1. slab model of the tetragonal ZrO2 (110) surface (P42/nmc, free-standing, 6 cation layers), indexed on a 3.6 × 3.6 × 5.2 Å cell, with 1 × (3 O replaced by 2 N) on each face per 26 Å² cell: LDA on r2SCAN+rVV10 geometries (remark: not checked against measurements; it may have no barrier to the lower form; only metastable) unsigned vacuum potential jump ΔV_vac between opposite faces 0.01 eV
2. free-standing α-PbO2-type (Pbcn) GeO2(100) slab with 6 cation layers, indexed on a 4.3 × 5.3 × 4.8 Å cell, with 3 H2O taken up on each face per 25 Å² cell: LDA on r2SCAN+rVV10 geometries (remark: not checked against measurements; some molecules are loosely bound and turn easily; sensitive to the arrangement of H) unsigned vacuum potential jump ΔV_vac between opposite faces 0.09 eV
3. a free-standing (100) film of 8 cation layers cut from anatase (I41/amd) TiO2, 2×1 cell, with 4 NH3 taken up on each face per 72 Å² cell: r2SCAN on r2SCAN+rVV10 geometries (remark: not checked against measurements; sensitive to the arrangement of H) unsigned vacuum potential jump ΔV_vac between opposite faces 0.00 eV